Computed values

At the r²SCAN level, a Ga dangling bond (backed by three N) with added H near the interface of Si3N4 on the polar faces of GaN (0.6 Å into the GaN from interface 1, the Ga face, (0001), of GaN against Si3N4) (remark: one site in one model; a lower structure may be missing; not checked against measurements) shows an E_bind(H) w.r.t. H_i 4.9 Å into GaN, positive if bound, E_F = E_midgap of GaN of 0.71 eV and a dissociation energy to interstitial H 4.9 Å inside the GaN, Fermi level at the bottom of the GaN conduction band of 2.59 eV. According to RPBE on rescaled rev-vdW-DF2 geometries, the surface-bound S atom on the Al-terminated Al3Ti(110) slab (S coverage 1.4 atoms/nm², lowest-energy site) (remark: the same calculation in rev-vdW-DF2 missed its lab check on pure metals) has a binding energy of S on the surface with respect to gaseous H2S − H2 (negative when exothermic) of -1.69 eV. At the RPBE level, a Si dangling bond (backed by three Si, a centre of the Pb family) near the interface of interface between SiO2 and Si(001) in model 3 (0.9 Å into the Si from interface 1, total charge 0, reaction: Si-H + HF → Si-F + H2) (remark: one path at one site in one model; the products have a lower arrangement; not checked against measurements) shows a product-state energy referenced to the isolated neutral passivated defect and gaseous HF of -0.19 eV. At the PBE0-D3(BJ)/SMD//B3LYP-D4 level, HF attack on a Ge(OH)-OGeOH cluster representing GeO with Ge–O bond rupture in aqueous medium (associative pathway, 3 additional explicit waters, etchant concentration 1 mol/L) (remark: this method missed its lab check) shows a free energy of the product complex with respect to the isolated reactants at 25 °C of -23.4 kJ mol⁻¹. At the r²SCAN level, an O atom (bonded to 1 In and 2 Ga; 3.78 Å from the defect) at an O vacancy (charge +2; the missing O was bonded to 1 In, 2 Ga and 1 Zn; nearest metals In at 2.1 Å, Zn at 2.3 Å, Ga at 2.4 Å, Ga at 2.4 Å and In at 2.8 Å) in In-Ga-Zn oxide (amorphous, 1:3:2 metal atomic ratio) (remark: such values missed their lab check; a learned potential made the glass) shows a NQCC C_Q for ¹⁷O of 3.40 MHz and a η (EFG) of 0.68. According to r²SCAN+rVV10, Ca adatom on free-standing 1H-MoS2 monolayer with a MoS_6 vacancy, one Mo removed with all six nearest S (where the adatom comes to rest) has a d_min(Ca–S) of 3.21 Å. At the HISS level, interstitial H near the interface of SiO2 on relaxed Si0.25Ge0.75(001) (1.0 Å from interface 2 on the a-SiO2 side, q = +1: 1 Ge + 1 Si neighbours, q = -1: 1 Si neighbours) (remark: one site in one model; its depth differs with its charge; the same calculation in HSE06 missed its lab check) shows an effective correlation energy U_eff at charge state 0 of -0.08 eV. According to TASK on r²SCAN geometries, SiC (polytype 3C, space group F-43m, dopant Se, C-site dopant occupancy 6.25%, concentration 3.0×10²¹ cm⁻³) (periodic dopants in the neutral charge state, lattice vectors of the r2SCAN-relaxed undoped host, spin-orbit effects omitted) (remark: the same calculation in HSE06 missed its lab check) has an electron conductivity effective mass of 0.425 m0 and an unscreened plasma frequency of 4.43 eV.